{"formula": "In3Al2As3Sb2", "sg": "Imm2", "xc": "AM05", "remark": "doubtful: the gap is so narrow that the bands may be crossed or inverted", "computed minimum direct band gap [eV]": 0.080}
{"formula": "Ga₄AlBAs₆", "sg": "P3m1, no. 156", "case": "+2% biaxial strain in the (11-20) plane, other dimensions held", "xc": "r2SCAN0", "computed minimum direct band gap [eV]": 1.381}
{"formula": "ordered Cs₂Zn₀.₅Cd₀.₅SbH", "sg": "Pm, no. 6", "xc": "DFT-r2SCAN", "computed minimum direct band gap [eV]": 1.589}
{"formula": "CuBC₄N₄", "sg": "P4̄3m, no. 215", "case": "+1% biaxial strain in the (110) plane", "xc": "TM", "computed minimum direct band gap [eV]": 3.400}
{"formula": "C₄H₅NO₃", "sg": "P2₁2₁2₁, no. 19", "case": "at 1 GPa", "xc": "HSE06+D3", "computed minimum direct band gap [eV]": 5.808}
{"formula": "ZnCdHg₄S₂Se₄", "sg": "Cm, no. 8", "case": "+3% biaxial strain in the (100) plane", "xc": "DFT-HSE06", "computed minimum direct band gap [eV]": 0.496}
{"formula": "Sc₂Si₂O₇", "sg": "P2₁/c, no. 14", "xc": "vdW-DF-cx", "computed minimum direct band gap [eV]": 4.773}
{"formula": "Bi2Si3O9", "sg": "P63/m", "case": "-2.4% uniaxial strain along [1-100]", "xc": "M11", "computed minimum direct band gap [eV]": 10.53}
{"formula": "SrCdS2O8", "sg": "R-3", "case": "on the lattice of SrMgS2O8", "xc": "DFT-HSE06", "computed minimum direct band gap [eV]": 7.116}
{"formula": "RbInI₄O₁₂", "sg": "C2, no. 5", "xc": "DFT-HSE06", "computed minimum direct band gap [eV]": 4.671}
{"formula": "y-Y₂Si₂O₇", "xc": "r2SCANh", "computed minimum direct band gap [eV]": 6.956}
{"formula": "yttrium niobium sulfide (YNbS₄)", "sg": "C2/c, no. 15", "xc": "DFT-HSE06", "computed minimum direct band gap [eV]": 1.215}
{"formula": "magnesium niobium oxide (Mg₃Nb₆O₁₁)", "sg": "P3̄m1, no. 164", "xc": "WC", "computed minimum direct band gap [eV]": 0.721}
{"formula": "C2Cl4N3P", "sg": "Cmcm", "case": "-1% uniaxial strain along [001]", "xc": "HSE06+D3", "computed minimum direct band gap [eV]": 4.971, "hole effective mass (harmonic mean over directions) [m_e]": 1.883, "strain energy [meV atom⁻¹]": 0.204, "stress along the uniaxial loading direction (positive for tension) [GPa]": -0.197}
{"formula": "ordered Hf₀.₅Zr₀.₅S₁.₂₅Se₀.₇₅", "sg": "Pm, no. 6", "case": "+4.5% shear strain between [100] and [010]", "xc": "HSE06+D3(BJ)", "computed minimum direct band gap [eV]": 1.242}
{"formula": "aluminum gallium selenide (Al₂GaSe₃)", "sg": "C2/m, no. 12", "xc": "revM06", "computed minimum direct band gap [eV]": 3.920}
{"formula": "InGa4AlP6", "sg": "Pmm2", "xc": "DFT-HSE06", "computed minimum direct band gap [eV]": 2.255, "hole effective mass (harmonic mean over directions) [m_e]": 0.271}
{"formula": "SnPbCd₂Br₄I₄", "sg": "P1̄, no. 2", "case": "+2.25% biaxial strain in the (100) plane", "xc": "rVV10", "computed minimum direct band gap [eV]": 2.183}
{"formula": "Sc2Ti2O7", "sg": "Fd-3m", "case": "at 8 GPa", "xc": "DD-r2SCANH", "computed minimum direct band gap [eV]": 4.220}
{"formula": "BaCu2O2", "sg": "I41/amd", "xc": "GW (G₀W₀@r2SCAN)", "computed minimum direct band gap [eV]": 2.023}
{"formula": "potassium calcium chloride (K₂CaCl₄)", "sg": "I4/mmm, no. 139", "xc": "DFT-HSE06", "computed minimum direct band gap [eV]": 6.185}
{"formula": "cubic perovskite PbTiO₃", "xc": "GW (G₀W₀@PBE)", "computed minimum direct band gap [eV]": 3.074}
{"formula": "In₂AlTeSe₂", "sg": "Cm, no. 8", "case": "-1% biaxial strain in the (001) plane", "xc": "r2SCAN+D3(BJ)", "computed minimum direct band gap [eV]": 1.373}
{"formula": "GaB₂N₂P", "sg": "Fmm2, no. 42", "xc": "r2SCAN+rVV10", "computed minimum direct band gap [eV]": 1.897}